crystal & symmetry & system & theory & remark & result & lab value \\
\hline
intermetallic SrMgSn3 & No. 119 & - & HSE & - & V/N 29.9 Å³ per atom & - \\
iron & No. 225 & - & DFT-LDA & doubtful & bulk elastic modulus 344 GPa & Fe (Im-3m): bulk modulus = 170 GPa (isothermal) \\
Sr3Ta2O8 (strontium tantalum oxide) & No. 166 & - & HSE & - & theoretical minimum direct band gap 5.770 eV & - \\
Ca2Cu2PAs & No. 187 & - & GGA-PBEsol & - & bulk elastic modulus 76 GPa & - \\
SrCdBiF (strontium cadmium bismuth fluoride) & No. 129 & +1% uniaxial strain along [110] & PET-OMat-S (machine-learned potential) & - & lowest ω_opt(Γ) (< 0 if imaginary) 41.83 cm-1 & - \\
intermetallic TaRuNiCu & No. 47 & -2.4% biaxial strain in the (001) plane, other dimensions held & HISS & without LO-TO splitting & highest optical phonon frequency at Γ 292 cm-1 & - \\
Cu2InAlSe4 & I-4 & - & HSE & without LO-TO splitting & highest optical phonon frequency at Γ 349 cm-1 & - \\
Na2PbGeCl6 & R3 & - & DFT-LDA & - & directionally averaged hole effective mass (harmonic mean) 1.026 m₀ & - \\
K2NaLiSSe & No. 25 & +0.5% biaxial strain in the (100) plane & r²SCAN+D3(BJ) & - & V/N 24.8 Å³ per atom & - \\
Mo3TiV2C6 & P3m1 & - & GGA-PBEsol & - & bulk elastic modulus 331 GPa & - \\
tin carbide & No. 160 & - & DD-r²SCANH & - & theoretical band gap 1.59 eV & - \\
intermetallic IrCu2Al4 & No. 65 & - & GGA-PBEsol & - & bulk elastic modulus 147 GPa & - \\